First-principles data

Q: What does ωB97M(2)//PBE0-D3(BJ) give for the gas-phase reaction Sn(iPr)(NMe2)3 → SnH(iPr)(NMe2)2 + MeN=CH2 (remark: not checked against measurements)?
A: The ΔH_298K for the reaction is 104.1 kJ/mol.

Q: What does PBE0-D3(BJ) give for gaseous PtCl4?
A: The broken-symmetry singlet–triplet energy difference, E(BS singlet) − E(triplet) is 9.1 kJ/mol.